Calculated properties

According to r2SCAN meta-GGA, Cs2GeMgS4 in I-42m has an elastic constant C13 of 6.86 GPa, an elastic constant C33 of 106.8 GPa, an elastic constant C44 of 8.39 GPa, an isotropic Poisson ratio (VRH) of 0.286, a longitudinal wave velocity of the polycrystalline aggregate of 3.486 km s⁻¹ and a transverse acoustic velocity v_T in polycrystalline form of 1.907 km s⁻¹.

According to PET-OMat-S (machine-learned potential), NiSb2W in P63/mmc has a bulk modulus of 122 GPa.

At the GGA-PBEsol level, AuPt3Zn4 in P4/mmm (+1.5% [100] uniaxial strain, lateral dimensions fixed) shows a DOS near E_F (about ±0.2 eV) of 0.245 states/eV per atom, a strain energy per atom of 2.311 meV/atom and a stress along the uniaxial loading direction (positive for tension) of 3.711 GPa.

At the DFT-LDA level, N3PSn2 in P21 shows a computed bandgap energy of 0.00 eV.

At the r2SCAN meta-GGA level, Co7Ti in Fm-3m (-1.5% (001) biaxial strain) (remark: doubtful) shows a net magnetization of 1.30 μB per atom.

According to SevenNet-0 (machine-learned potential), B2GaMn5 in I4/mcm has a mean atomic volume of 10.5 Å3/atom.

At the r2SCAN meta-GGA level, Ir2Mo5Ti in P-4m2 (+4.5% uniaxial deformation along [100]) shows a mean atomic volume of 15.7 Å3/atom.

At the optB88-vdW level, Ca2Rh in Fm-3m shows a DOS near E_F (about ±0.2 eV) of 0.769 states/eV per atom and a Fermi-surface average of v_F of 4.005 10⁵ m/s.

At the M06-SX level, ordered Sn0.5Si6.5Pb in P-42m (+1.2% (001) biaxial strain) shows a computed bandgap energy of 0.21 eV.

At the SCAN level, C2Mg2TaTi3 in P3m1 (remark: doubtful: it includes the strain energy of another functional's geometry) shows a heat of formation of -0.50 eV/atom.

At the EAM (force field) level, Al3NiPt2 in P-4m2 shows an elastic constant C11 of 134.9 GPa, an elastic constant C12 of 148.0 GPa, an elastic constant C13 of 121.5 GPa, an elastic constant C33 of 144.2 GPa and an elastic constant C44 of -8.88 GPa.

At the GGA-PBEsol level, Al3NbPt3Ti in Pmm2 shows a DOS near E_F (about ±0.2 eV) of 0.611 states/eV per atom.

At the WC level, In2NbO8V in P2 shows an electron effective mass m* of 2.13 mₑ.

At the vdW-DF-cx+U level, Ba3Pt4Sc in P4/mmm shows a DOS near E_F (about ±0.2 eV) of 0.294 states/eV per atom.

At the r²SCAN+rVV10 level, TiSn2S6 in P-31m shows a heat of formation of -0.84 eV/atom.

According to r2SCAN meta-GGA, GaNi2O6P in R3 has a heat of formation of -1.65 eV/atom.

According to DFT-LDA, Ir3Co in Imm2 (spins up-up-down) has a DOS near E_F (about ±0.4 eV) of 1.338 states/eV per atom, a spin polarization around the Fermi energy of 0.29 %, a highest spin magnetic moment among all atomic sites of 1.210 μB and a ΔE with respect to the parallel-spin start of 34.60 meV per Co atom.

According to GGA-PBEsol, Sc7Ge2Te2 in Imm2 (+1.5% uniaxial strain along [001]) has a mean atomic volume of 21.8 Å3/atom.

According to GGA-PBEsol, CaCuGe2Zn in I-4m2 has a heat of formation of -0.41 eV/atom.

At the r2SCAN meta-GGA level, As2BiK4Mg4Sb in I4mm shows a computed minimum direct band gap of 1.386 eV.

According to DFT-LDA, CdMgS4Zn2 in R3m has a computed bandgap energy of 1.59 eV.

At the MEAM (force field) level, CoMnNi2 in Pmmm (-1.5% (001) biaxial strain) shows a mean atomic volume of 11.1 Å3/atom.

At the GGA-PBEsol level, cubic O3W (under +4.5% shear between [110] and [001]) shows a strain energy per atom of 5.930 meV/atom and a shear stress of 3.147 GPa.

According to MACE-MPA-0 (machine-learned potential), Be2GeSb4Sn in I-4 has a bulk modulus of 59 GPa.

At the GGA-PBEsol level, In2MgN4Sn in I-42m shows a bulk modulus of 131 GPa.

According to PET-OMat-S (machine-learned potential), AlB2-type B2Cr (+3% (0001) biaxial strain, out-of-plane dimension fixed) has a strain energy per atom of 26.90 meV/atom and a half-trace of the in-plane stress tensor (compression negative) of 17.64 GPa.

According to r2SCAN meta-GGA, GeIrV in P-42m (same cell size and shape as TaIrGe) has an elastic constant C44 of 66.43 GPa, an isotropic Poisson ratio (VRH) of 0.277, a longitudinal wave velocity of the polycrystalline aggregate of 4.551 km s⁻¹, a transverse acoustic velocity v_T in polycrystalline form of 2.529 km s⁻¹ and a Debye temperature from elastic wave velocities of 318.3 K.

According to r2SCAN meta-GGA, Cs2CuF6Tl in Fm-3m has a net magnetization of 0.20 μB per atom.

At the MACE-MPA-0 (machine-learned potential) level, As3Ga6InN4 in R3m (+1% (0001) biaxial strain, out-of-plane dimension fixed) shows a strain energy per atom of 1.800 meV/atom and a half-trace of the in-plane stress tensor (compression negative) of 1.677 GPa.

According to r2SCAN meta-GGA, V6NiGa in Pm-3 (on the lattice of Mo6NiGa) has a R at 589 nm of 63.66 %, a refractive index at a wavelength of 589 nm of 2.766, an optical constant k at λ = 589 nm of 4.033, a refractive index at a wavelength of 193 nm of 1.262 and an optical constant k at λ = 193 nm of 2.151.

According to GGA-PBEsol, Li9NSe3 in Pm-3m (same cell size and shape as Li9NS3) has a median optical excitation energy of 6.206 eV.

According to PBE0, La3Lu2O9Y in P3m1 (+1.5% uniaxial deformation along [0001]) has a computed minimum direct band gap of 6.301 eV.